First-principles data

DFT (PBEsol) run on YAgTe2 [P-3m1] finished: elastic modulus C33 = 98.56 GPa, elastic modulus C44 = 23.23 GPa, ν_H = 0.326, speed of sound (longitudinal, polycrystalline) = 3.587 km s⁻¹, v_t (polycrystal) = 1.821 km s⁻¹, Debye characteristic temperature from elastic data = 202.2 K
DFT (PBEsol) run on tetragonal Mo₄IrRhCo₂ [P4/mmm, tetragonal] finished: elastic modulus C33 = 485.8 GPa, elastic modulus C44 = 192.5 GPa, ν_H = 0.285, speed of sound (longitudinal, polycrystalline) = 6.370 km s⁻¹, v_t (polycrystal) = 3.490 km s⁻¹, Debye characteristic temperature from elastic data = 486.6 K
WC run on tetragonal Ca₂BiI [P4/mmm, tetragonal] finished: elastic modulus C33 = 105.9 GPa, elastic modulus C44 = 11.91 GPa, ν_H = 0.275, speed of sound (longitudinal, polycrystalline) = 3.334 km s⁻¹, v_t (polycrystal) = 1.859 km s⁻¹, Debye characteristic temperature from elastic data = 192.2 K
DFT (PBEsol) run on Zn2GaBiO6 [R3] finished: elastic modulus C33 = 234.3 GPa, elastic modulus C44 = 58.89 GPa, ν_H = 0.328, speed of sound (longitudinal, polycrystalline) = 5.872 km s⁻¹, v_t (polycrystal) = 2.969 km s⁻¹, Debye characteristic temperature from elastic data = 444.1 K
DFT (r2SCAN) run on hexagonal ReMoP₂ [P6₃/mmc, hexagonal] finished: elastic modulus C33 = 513.4 GPa, elastic modulus C44 = 194.1 GPa, ν_H = 0.267, speed of sound (longitudinal, polycrystalline) = 6.529 km s⁻¹, v_t (polycrystal) = 3.681 km s⁻¹, Debye characteristic temperature from elastic data = 502.9 K
DFT (r2SCAN) run on NbMnGa [P63/mmc] (remark: doubtful) finished: elastic modulus C33 = 231.0 GPa, elastic modulus C44 = 63.56 GPa, orbital contribution to the magnetic moment of the most magnetic element = 0.021 μB, ν_H = 0.256, speed of sound (longitudinal, polycrystalline) = 5.499 km s⁻¹, v_t (polycrystal) = 3.149 km s⁻¹
DFT (PBEsol) run on trigonal Mg₂Y₃Ga [P3̄m1, trigonal] finished: elastic modulus C33 = 116.0 GPa, elastic modulus C44 = 26.06 GPa, ν_H = 0.259, speed of sound (longitudinal, polycrystalline) = 4.615 km s⁻¹, v_t (polycrystal) = 2.633 km s⁻¹, Debye characteristic temperature from elastic data = 299.5 K
DFT (PBEsol) run on Cs2AgGeBr5Cl [I4mm] finished: elastic modulus C33 = 51.38 GPa, elastic modulus C44 = 12.70 GPa, ν_H = 0.308, speed of sound (longitudinal, polycrystalline) = 3.194 km s⁻¹, v_t (polycrystal) = 1.683 km s⁻¹, Debye characteristic temperature from elastic data = 179.7 K
rev-vdW-DF2 run on trigonal SiSb₄S₇ [P3̄m1, trigonal] finished: elastic modulus C33 = 43.26 GPa, elastic modulus C44 = 23.36 GPa, ν_H = 0.227
DFT (PBEsol) run on tetragonal Ba₄AsTe₂Br [I4/mmm, tetragonal], fixed Ba₄SbTe₂Br cell finished: elastic modulus C33 = 52.51 GPa, elastic modulus C44 = 11.11 GPa, ν_H = 0.244, speed of sound (longitudinal, polycrystalline) = 3.103 km s⁻¹, v_t (polycrystal) = 1.806 km s⁻¹, Debye characteristic temperature from elastic data = 172.8 K
DFT (PBEsol) run on tetragonal Zr₂Pd₂Sn [P4/mbm, tetragonal] finished: elastic modulus C33 = 184.1 GPa, elastic modulus C44 = 61.19 GPa, ν_H = 0.345, speed of sound (longitudinal, polycrystalline) = 4.871 km s⁻¹, v_t (polycrystal) = 2.370 km s⁻¹, Debye characteristic temperature from elastic data = 297.9 K
DFT (r2SCAN) run on rhombohedral TaNb₂WC₄ [R3m, rhombohedral] finished: elastic modulus C33 = 571.9 GPa, elastic modulus C44 = 247.8 GPa, ν_H = 0.236, speed of sound (longitudinal, polycrystalline) = 7.393 km s⁻¹, v_t (polycrystal) = 4.343 km s⁻¹, Debye characteristic temperature from elastic data = 644.8 K
DFT (r2SCAN) run on Ba2MgZnN [P4/mmm] finished: elastic modulus C33 = 95.14 GPa, elastic modulus C44 = 23.83 GPa, ν_H = 0.252, speed of sound (longitudinal, polycrystalline) = 3.880 km s⁻¹, v_t (polycrystal) = 2.234 km s⁻¹, Debye characteristic temperature from elastic data = 244.5 K
DFT (PBEsol) run on tetragonal YRh₂Al₂ [I4/mmm, tetragonal], fixed YCo₂Al₂ cell finished: elastic modulus C33 = 278.2 GPa, elastic modulus C44 = 38.81 GPa, ν_H = 0.431, speed of sound (longitudinal, polycrystalline) = 5.814 km s⁻¹, v_t (polycrystal) = 2.024 km s⁻¹, Debye characteristic temperature from elastic data = 274.2 K
hybrid DFT (HSE06) run on hexagonal HfCr₆P₄ [P6̄m2, hexagonal] finished: elastic modulus C33 = 348.5 GPa, elastic modulus C44 = 126.7 GPa, ν_H = 0.371, speed of sound (longitudinal, polycrystalline) = 6.681 km s⁻¹, v_t (polycrystal) = 3.025 km s⁻¹, Debye characteristic temperature from elastic data = 443.4 K
DFT (r2SCAN) run on Ti4NbN4 [I4/m] finished: elastic modulus C33 = 461.1 GPa, elastic modulus C44 = 136.9 GPa, ν_H = 0.254, speed of sound (longitudinal, polycrystalline) = 8.929 km s⁻¹, v_t (polycrystal) = 5.128 km s⁻¹, Debye characteristic temperature from elastic data = 770.6 K
DFT (r2SCAN) run on rhombohedral Bi₃In₃ZrTe₈ [R3̄m, rhombohedral] finished: elastic modulus C33 = 36.00 GPa, elastic modulus C44 = 28.53 GPa, ν_H = 0.213, speed of sound (longitudinal, polycrystalline) = 2.927 km s⁻¹, v_t (polycrystal) = 1.767 km s⁻¹, Debye characteristic temperature from elastic data = 178.0 K
GFN1-xTB (tight binding) run on rhombohedral AgCl₃ [R3̄m, rhombohedral] finished: elastic modulus C33 = 128.4 GPa, elastic modulus C44 = 1.41 GPa, ν_H = 0.442
r²SCAN+D3(BJ) run on Mo2SSe3 [P3m1] finished: elastic modulus C33 = 54.76 GPa, elastic modulus C44 = 17.36 GPa, ν_H = 0.217
SG4 run on Cd4SSe2Te [P4/mmm] finished: elastic modulus C33 = 123.0 GPa, elastic modulus C44 = 24.31 GPa, ν_H = 0.309, speed of sound (longitudinal, polycrystalline) = 3.958 km s⁻¹, v_t (polycrystal) = 2.080 km s⁻¹, Debye characteristic temperature from elastic data = 244.0 K
DFT (r2SCAN) run on tetragonal Al₂SbBi [P4̄m2, tetragonal] finished: elastic modulus C33 = 77.54 GPa, elastic modulus C44 = 37.38 GPa, ν_H = 0.256, speed of sound (longitudinal, polycrystalline) = 4.155 km s⁻¹, v_t (polycrystal) = 2.381 km s⁻¹, Debye characteristic temperature from elastic data = 251.2 K
DFT (PBEsol) run on rhombohedral HfSeH₂ [R3m, rhombohedral] finished: elastic modulus C33 = 257.9 GPa, elastic modulus C44 = 57.13 GPa, ν_H = 0.227, speed of sound (longitudinal, polycrystalline) = 4.839 km s⁻¹, v_t (polycrystal) = 2.875 km s⁻¹, Debye characteristic temperature from elastic data = 418.6 K
DFT (PBEsol) run on rhombohedral Ta₂Co₃Cu [R3̄m, rhombohedral] finished: elastic modulus C33 = 449.4 GPa, elastic modulus C44 = 102.2 GPa, ν_H = 0.295, speed of sound (longitudinal, polycrystalline) = 5.605 km s⁻¹, v_t (polycrystal) = 3.022 km s⁻¹, Debye characteristic temperature from elastic data = 433.5 K
DFT (PBEsol) run on hexagonal LaCuSb [P6₃/mmc, hexagonal] finished: elastic modulus C33 = 100.1 GPa, elastic modulus C44 = 59.56 GPa, ν_H = 0.243, speed of sound (longitudinal, polycrystalline) = 4.322 km s⁻¹, v_t (polycrystal) = 2.518 km s⁻¹, Debye characteristic temperature from elastic data = 289.2 K